DFT results

compound & symmetry & method & result \\
\hline
C$_{15}$H$_{19}$ClN$_{2}$OS & P-1 & r²SCAN+rVV10 & n(N 2p) per atom summed over filled states 3.4; centroid of the occupied N 2p PDOS (E$_{VBM}$ = 0) -5.65 eV; n(S 3p) per atom summed over filled states 4.4; centroid of the occupied S 3p PDOS (E$_{VBM}$ = 0) -1.15 eV; n(Cl 3p) per atom summed over filled states 5.1; centroid of the occupied Cl 3p PDOS (E$_{VBM}$ = 0) -3.62 eV \\
Hf$_{3}$SbS$_{8}$ & R-3m & r²SCAN+rVV10 & ⟨V$_{Bader}$⟩(Hf) 12.2 Å3; ⟨V$_{Bader}$⟩(Sb) 16.3 Å3; ⟨V$_{Bader}$⟩(S) 28.3 Å3 \\